Simulation summary

| Crystal | Symmetry | System | Functional | Remark | Result |
|---|---|---|---|---|---|
| F_i at the (011) twin boundary in MnP-type NiSi | - | solute coverage of one atom per 0.66 nm² | r2SCAN | not checked against measurements | Δ(2γ_int) per solute atom in the Rice-Wang model, solute at its most stable site on either fracture surface (negative = embrittling) -4.79 eV; ΔW_sep (solute at its lowest-energy fracture-surface site) -1.16 J m⁻²; solute segregation energy to the free surface of NiSi, interstitial bulk reference, most favourable site on either fracture surface (negative favours segregation) -5.34 eV |
| amorphous In-Ga-O with In:Ga = 2:1 | - | O atom (neighbours In at 2.06 Å (which has 3 O), In at 2.14 Å (6 O), In at 2.18 Å (6 O); 3.71 Å from the defect) at an O vacancy (charge +1; the missing O was bonded to 4 In; nearest metals In at 2.1 Å, In at 2.2 Å, In at 2.3 Å, In at 2.7 Å and Ga at 3.6 Å) | HSE06 on r²SCAN geometries | not checked against measurements; a learned potential made the glass; this form is never the stable one in HSE06 | ¹⁷O isotropic hyperfine coupling constant -25.3 MHz; principal ¹⁷O HFCC (smallest in magnitude) -14.6 MHz; oxygen-17 principal hyperfine parameter A of intermediate magnitude -14.7 MHz; principal value of A(¹⁷O) with the largest magnitude -46.6 MHz |
| the (114)[1-10] symmetric tilt grain boundary in C11b WSi2 | - | - | PBEsol + Landauer transport | the same calculation in r2SCAN missed its lab check on pure metals' clean boundaries; sensitive to the cell, as the crystal has few channels | AR 6.12 fΩ m²; R̄ 50.6 %; conductance per area from the Landauer formula 0.08259 ×10¹⁵ S/m² |
| gas-phase electron-impact dissociative ionization Mg(OAc) + e⁻ → Mg⁺ + OAc + 2e⁻ | - | - | r²SCAN-D4//ωB97X-D3(BJ) | not checked against measurements | reaction threshold energy from thermochemistry at 0 K 10.95 eV |
| amorphous Si₃N₄ with 4.3×10¹⁴ cm⁻² NH₂ and 4.3×10¹⁴ cm⁻² NH | - | bis(tert-butylimido)bis(dimethylamido)molybdenum adsorbed on a full inhibitor layer of butanal (bound by butanal → C4H8O*; 0.9 per nm²), 1.16 nm² supercell | ωB97M-V//r²SCAN+rVV10 | not checked against measurements; crowded by its periodic images; one patch of a glass that a learned potential made; the slab has a lower form | adsorption energy for molecular (undissociated) adsorption, negative if favorable -1.40 eV |
| a-SiO₂ with a surface Si-CH₃ concentration of 4.1 × 10¹⁴ cm⁻² | - | etch step (*O)2Si(CH3)2 + HF(g) + HF(g) → (*O)SiF(CH3)2 + *OH + HF(g) (HF breaking the Si-O back bond, with a second HF as the proton's relay), Si center, neighbors before reaction O (1.64 Å), O (1.65 Å), C (1.84 Å) and C (1.85 Å), scission of the 1.65 Å bond, 1.45 nm² cell | transition-state theory on r²SCAN+rVV10 | this method missed its lab check on barriers; may include the release of crowding strain; one patch of a glass that a learned potential made; one site of one small amorphous model | base-10 logarithm of the first-order rate constant in s⁻¹ for reaction of the adsorbed reactant at 25 °C -6.2; base-10 logarithm of the first-order rate constant in s⁻¹ for reaction of the adsorbed reactant at 250 °C 1.3; base-10 logarithm of the first-order rate constant in s⁻¹ for reaction of the adsorbed reactant at 600 °C 5.2 |
| atomic I adlayer on Si/Ti-terminated Ti₅Si₃(0001) | - | surface cell area 1.44 nm² | rev-vdW-DF2 | - | WF at 2.1 per nm² 4.44 eV; q_Bader per adsorbate (average, 2.1 nm⁻²) -0.58 e; WF at 4.2 per nm² 5.11 eV; q_Bader per adsorbate (average, 4.2 nm⁻²) -0.47 e; WF at 6.3 per nm² 5.58 eV; q_Bader per adsorbate (average, 6.3 nm⁻²) -0.38 e |
| the gas-phase dissociation SbH2F → SbHF + H | - | - | r²SCAN-D4//ωB97X-D3(BJ) | not checked against measurements | bond strength (BDE, 0 K) 2.67 eV |
| (100)-oriented TiO₂/SiO₂ superlattice in the rutile structure | - | 2 and 1 cation planes in turn, stress-free, space group Pnnm, the ideal rutile cell's axes | PBEsol on r²SCAN+rVV10 geometries | not checked against measurements | average titanium Born charge along a 4.78 e; mean Born effective charge Z*bb of Ti 4.73 e; avg. Ti Born effective charge (BEC, cc component) 7.58 e; average silicon Born charge along a 5.40 e; mean Born effective charge Z*bb of Si 5.24 e; avg. Si Born effective charge (BEC, cc component) 4.20 e |
| HfO₂ (hafnium oxide) | Pca2₁ | gold-for-hafnium substitution (Au_{Hf}), using elemental reference phases for the atomic chemical potentials | rev-vdW-DF2 with HSE06 band edges | not checked against measurements | formation energy with the Fermi level at midgap 10.85 eV; equilibrium charge state for a mid-gap Fermi level -1 e |
| Mo (molybdenum) | Im3̄m | free-standing [100] NW (diameter 0.62 nm), 6 atoms in one repeat length | RPBE on rescaled r²SCAN geometries | - | density of states at the Fermi level 0.947 states/(eV atom) |
| AlN (aluminum nitride) | - | boron-for-nitrogen substitution (B_{N}), 1E20 defects/cc, defect charge -2, free-carrier scattering off | r²SCAN + T-matrix and Boltzmann transport | this method missed its lab check on dopants that give free carriers; the defect's scattering is probably a little low; the change in the bonds probably reaches beyond the atoms calculated | average rate of phonon scattering by defects at 2 THz 0.83 ns⁻¹; average rate of phonon scattering by defects at 3 THz 130 ns⁻¹; average rate of phonon scattering by defects at 4 THz 13 ns⁻¹; average rate of phonon scattering by defects at 6 THz 48 ns⁻¹; average rate of phonon scattering by defects at 8 THz 86 ns⁻¹; average rate of phonon scattering by defects at 12 THz 85 ns⁻¹ |
| polar dissociation of an isolated RuF₂Cl₂ molecule to RuFCl₂⁺ and F⁻ by electron impact | - | - | CCSD(T)//ωB97X-D3(BJ) | not checked against measurements; some of this molecule's thresholds have a large triples correction; a ground state's spin is unsure | reaction threshold energy from thermochemistry at 0 K 9.62 eV |
| the third transition state in the aqueous cleavage of the Zr-O bond of ZrF3-OZr(OH)3 (a cluster model of ZrO2) by H3PO4 | - | 3 further explicit waters, etchant at 1 mol/L, a path on which the metal first binds the new group; at this point: Zr-O forms | ωB97M-V/SMD//B3LYP-D4 | - | Wiberg bond index of the Zr–O bond to the leaving group 0.51; IAO charge on the central Zr atom 1.95 e; net atomic charge of the leaving O from IAO population analysis -0.81 e; Zr-O Wiberg bond order (forming bond) 0.04 |
| F dopant at the O site of amorphous Ga-Zn-O with cation ratio Ga:Zn = 1:2 | - | O site with d(O–Ga) = 1.89 Å and d(O–Zn) = 1.96, 2.01, 2.02 Å in the defect-free cell, εF at CBM, μ = ½E(F₂) and ½E(O₂) | HISS | a learned potential made the glass; not checked against measurements; one site in one model | E_form, charge state +1 -0.31 eV |
| alpha-alumina | - | carbon-for-oxygen substitution (C_{O}), C2 geometry, q = 0 | PBEsol at r²SCAN's lattice | - | interatomic distance d_C–Al from the defect C, averaged over 2 adjacent Al atoms 1.928 angstrom |